[optB88-vdW] NbW3S3Se5 (P3m1), Cl substituting for S (site 1 of 3), 1 in 9: DOS within ~0.4 eV of E_F = 0.311 states/eV per atom
[EAM (force field)] Ag6Al (R-3), (11-20) surface, 3.8 Å film: surface energy γ = 1.18 J m-2
[r²SCAN+SOC] BiSc3Te2(1 1 0) (#139), d_slab = 11.7 Å: WF = 3.53 eV
[DFT-HSE06] CrMoC (#156), neutral Cr on the Mo site (Cr_Mo), 27-atom cell, μ_i = μ_i(pure element) (remark: doubtful: it includes the strain energy of another functional's geometry): E_f = 1.37 eV
[AM05] La2Si2O7 (#1), substitutional N on the O site (N_O) (site 11 of 14), 1 in every 28 substituted (remark: doubtful: it includes the strain energy of another functional's geometry): substitution energy E_sub = 5.32 eV
[DFT-r2SCAN] VTi2HfN4 (#99), neutral vanadium on the Hf site, cell size N_atoms = 32: DOS within ~0.4 eV of E_F = 0.447 states/eV per atom, spin polarisation near the Fermi level = 15.78 %, total spin moment per cell = 7.814 μ_B, maximum local spin moment = 1.603 μ_B
[DFT-HSE06] ordered Hf0.75Ti0.25SSe, substitutional P on the S site (P_S) (site 4 of 4) in a sheet, 1 in every 12 substituted (remark: doubtful): WF = 6.44 eV
[DFT-r2SCAN] rock-salt TaC (#225), substitutional Ir on the Ta site (Ir_Ta), 1 in every 16 substituted: DOS within ~0.4 eV of E_F = 0.328 states/eV per atom
[PET-OMAD-S (machine-learned potential)] Pb2TeO5 (#2), neutral Te on the Pb site (Te_Pb) (site 2 of 2), 32-atom cell, μ_i = μ_i(pure element): E_f = 0.04 eV
[DFT-PBEsol] AgCuCdSiTe4 (I-4): Hill-averaged shear modulus G_H = 18.84 GPa, E_Hill = 50.46 GPa, c11 = 69.58 GPa, c12 = 44.66 GPa
[DFT-PBEsol] Ru2IrCo4 (R3m): magnetic moment per atom = 0.83 μB per atom
[DFT-HSE06] SrGeF6 (#166): atomic volume = 12.7 Å³/atom